TiTa2Sn [P4/mmm] / r2SCAN / free-carrier plasma energy without interband screening: 3.88 eV / lowest principal unscreened plasma frequency: 3.57 eV / lowest plasmon energy: 18.93 eV / solar-weighted absorptance of an optically thick sample: 41 % / luminous transmittance of a 10 nm thick film: 21 % / bandwidth of hyperbolic dispersion: 0.00 eV